Simulation summary

At the optB88-vdW//rev-vdW-DF2 level, SiHF3 adsorbed on Si-terminated C49-TiSi2(021) (axes a < c < b) (remark: the same calculation in rev-vdW-DF2 missed its lab check) shows an adsorption energy E_ads (negative = bound) of -0.27 eV and a formation energy w.r.t. HF(g) + SiH4(g) + H2(g) of -4.34 eV.
According to r²SCAN+rVV10//rev-vdW-DF2, PH3 adsorbed on the Ni/Si-terminated NiSi(111) surface (remark: the same calculation in rev-vdW-DF2 missed its lab check) has an adsorption energy E_ads (negative = bound) of -0.96 eV.
At the optB88-vdW//rev-vdW-DF2 level, TaF4 adsorbed on Si-terminated TaSi2(10-12) (remark: the same calculation in rev-vdW-DF2 missed its lab check) shows an adsorption energy E_ads (negative = bound) of -2.38 eV and a reaction energy of formation from solid tantalum, gaseous HF and gaseous H2 of -5.61 eV.
According to RPBE//rev-vdW-DF2, Al(CH3CH(CH2)CH3)2(acac) on Al/Rh-terminated RhAl(110) (acac: acetylacetonate) (remark: the same calculation in rev-vdW-DF2 missed its lab check) has an adsorption energy E_ads (negative = bound) of 1.01 eV and an energy of formation from Al(s), CH4(g), H2O(g) and H2(g) of 11.93 eV.
At the r²SCAN+rVV10 level, SiH4 adsorbed on bare rutile-phase SnO2(110) (intact molecule, surface coverage 0.78 nm^-2) (remark: not checked against measurements; depends on the slab's thickness; at best metastable, as a reacted form is lower in r2SCAN+rVV10) shows an adsorption energy (negative if bound) of -0.63 eV.
At the RPBE-D3//r²SCAN+rVV10 level, GaN(10-10) with one OH on each top Ga and one H on each top N, with adsorbed HF (intact molecule, surface coverage 1.01 nm^-2) (remark: not checked against measurements) shows an adsorption energy (negative if bound) of -0.64 eV.
According to HSE06-D3//r²SCAN+rVV10, atomic F on adsorbate-free rutile GeO2(110) (0.93/nm² coverage) (remark: not checked against measurements; the program warned about an electronic state; a self-trapped state could be lower; the gap nearly closes, so it's sensitive to the cell and method; depends on the slab's thickness) has an adsorption energy (negative if bound) of -1.44 eV and an adsorption energy per half F2 molecule consumed, free F2 as reference of -0.67 eV.
At the RPBE//rev-vdW-DF2 level, PhMe adsorbed on Mo(110) (remark: the same calculation in rev-vdW-DF2 missed its lab check) shows an adsorption energy E_ads (negative = bound) of -0.81 eV and a reaction energy of formation from gaseous CH4 and gaseous H2 of 6.87 eV.
According to r²SCAN+rVV10//rev-vdW-DF2, adsorbed Al(N(CH3)2)Br2 on the Al-terminated (110) facet of Al3Ti (remark: the same calculation in rev-vdW-DF2 missed its lab check) has an adsorption energy E_ads (negative = bound) of -2.69 eV and a ΔE_form, energy zero set by solid Al and HBr, CH4, NH3 and H2 gases of -3.06 eV.
At the HSE06-D3//r²SCAN+rVV10 level, MeOH adsorbed on a free monolayer of MoS2, with one top S in 16 missing (intact molecule, surface coverage 0.72 nm^-2) (remark: not checked against measurements) shows an adsorption energy (negative if bound) of -0.33 eV.
According to HSE06-D3//r²SCAN+rVV10, SiCl4/SrO-terminated tetragonal SrTiO3(001) (clean) (intact molecule, surface coverage 0.83 nm^-2) (remark: not checked against measurements; the real surface's reconstruction is left out; a bond of the surface opens) has an adsorption energy (negative if bound) of -3.73 eV.
At the rev-vdW-DF2//r²SCAN+rVV10 level, SiHMe3 adsorbed on α-cristobalite SiO2(101) with 4.9 single silanols per nm² (intact molecule, surface coverage 0.61 nm^-2) (remark: the same calculation in r2SCAN+rVV10 missed its lab check) shows an adsorption energy (negative if bound) of -0.38 eV.